Calculated properties

* cubic Ag (space group Fm-3m), substitutional In-Zn pair (both on Ag sites), separated by 4.13 Å, their lattice sites by 4.11 Å, 4 host atoms adjacent to both, 108-site supercell: DFT (r2SCAN) (remark: this method missed its lab check on indium's pairs in Cu and Ag) binding energy (positive for attraction) -0.008 eV